DFT results

1. TiTaSi₄ (space group Amm2), neutral v_{Si} (site 2 of 4), 30 atoms per supercell, pure elements as reference: PET-OMAD-S (machine-learned potential) formation energy 0.29 eV
2. InSnPBr (space group R3m), neutral Sn_{P}, 28 atoms per supercell, pure elements as reference: DFT-r2SCAN (remark: doubtful: it includes the strain energy of another functional's geometry) formation energy 0.83 eV
3. ordered W₀.₅Mo₀.₅S₀.₂₅Se₁.₇₅ (space group P3m1), neutral Sᵢ, 36 atoms per supercell, pure elements as reference: PBE+D3(BJ) formation energy 1.53 eV
4. rock-salt scandium nitride (space group Fm-3m), neutral Fᵢ, 32-site supercell, μ_Sc at the Sc-rich limit: DFT-PBEsol (remark: doubtful: it includes the strain energy of another functional's geometry) formation energy 0.63 eV
5. InGaAs2 (space group Amm2), neutral Ga vacancy (site 2 of 2), 32-atom cell, from the pure elements: vdW-DF-cx (remark: doubtful: it includes the strain energy of another functional's geometry) formation energy 2.94 eV
6. kesterite CZTS, neutral v_{Zn}, 32 atoms per supercell, pure elements as reference: DFT-PBE formation energy 2.12 eV
7. cinnabar-type mercury telluride, neutral v_{Te}, Te-rich chemical potentials, 24 atoms per supercell, biaxial ε∥ = +2.25% in (0001): DFT-PBEsol (remark: doubtful) formation energy 0.96 eV
8. HfPtSi (space group Pnma), neutral Pt_{Si}, 24 atoms per supercell, pure elements as reference: DFT-PBE formation energy 1.24 eV
9. Y2GeSiO7 (space group Cm), neutral Ge-on-Si antisite, 55-atom cell, from the pure elements: AM05 (remark: doubtful: it includes the strain energy of another functional's geometry) formation energy 3.69 eV
10. ordered ZnS₀.₅Se₀.₅ (space group P3m1), neutral v_{Zn} (next to 3 S and 1 Se), 36 atoms per supercell, pure elements as reference: PBE+D3(BJ) (remark: doubtful: it includes the strain energy of another functional's geometry) formation energy 3.40 eV
11. LaAuAl₃ (space group I4mm), neutral Nᵢ, 25 atoms per supercell, pure elements as reference: PBE+D3 (remark: doubtful: it includes the strain energy of another functional's geometry) formation energy -0.75 eV
12. ordered Sn₀.₂₅Si₀.₂₅Ge₀.₅ (space group P1), neutral Si_{Ge} (site 4 of 4), 32 atoms per supercell, pure elements as reference: PET-OMAD-S (machine-learned potential) formation energy 0.09 eV
13. ordered MoS₀.₂₅Se₁.₇₅ (space group P3m1), neutral v_{Mo} (site 2 of 4), 36 atoms per supercell, pure elements as reference: r²SCAN+rVV10 (remark: doubtful: it includes the strain energy of another functional's geometry) formation energy 5.68 eV
14. beta-ruthenium tetraphosphide (space group P-1), neutral v_{P} (site 1 of 6), 30-site supercell, μ_P at the P-rich limit: PET-OMat-S (machine-learned potential) formation energy 3.14 eV
15. orthorhombic platinum silicide (space group Pnma), neutral Cᵢ, 32-site supercell, μ_Si at the Si-rich limit: optB88-vdW (remark: doubtful: it includes the strain energy of another functional's geometry) formation energy 4.28 eV
16. ScTaC₂ (space group R-3m), neutral Oᵢ, 28 atoms per supercell, pure elements as reference: MACE-MPA-0 (machine-learned potential) formation energy -0.18 eV
17. yttrium oxide (space group R-3c), neutral v_{O}, 30-site supercell, μ_Y at the Y-rich limit: MACE-MPA-0 (machine-learned potential) formation energy 0.51 eV
18. CuAlSSe (space group Cm), neutral S vacancy, under -2.25% of biaxial strain in the (11-20) plane (on the ordered crystal's own axes), 36-atom cell, from the pure elements: DFT-PBE formation energy 2.06 eV
19. alpha-cristobalite silica (space group P4₁2₁2), neutral Cuᵢ, 24-site supercell, μ_O at the O-rich limit: DFT-r2SCAN (remark: doubtful: it includes the strain energy of another functional's geometry) formation energy 4.13 eV
20. SnSi₄C₃Ge₂ (space group Cm), neutral Ge_{Si} (site 2 of 4), 30 atoms per supercell, pure elements as reference: PET-OMAD-S (machine-learned potential) formation energy 0.21 eV
21. GaAlO₃ (space group R3c), neutral Ga_{Al}, 40 atoms per supercell, pure elements as reference: MACE-MPA-0 (machine-learned potential) formation energy 3.05 eV
22. ordered Hf₀.₅Ti₀.₅N (space group Pmmn), neutral v_{Ti}, 32 atoms per supercell, pure elements as reference: PET-OMat-S (machine-learned potential) formation energy 2.67 eV
23. ordered Hf₀.₇₅Zr₀.₂₅O₂ (space group P-4m2), neutral v_{Hf} (site 1 of 2), 48 atoms per supercell, pure elements as reference: MACE-MPA-0 (machine-learned potential) formation energy 15.99 eV
24. 2H-tungsten disulfide, neutral v_{S}, 24-site supercell, μ_S at the S-rich limit: optB88-vdW (remark: doubtful: it includes the strain energy of another functional's geometry) formation energy 3.33 eV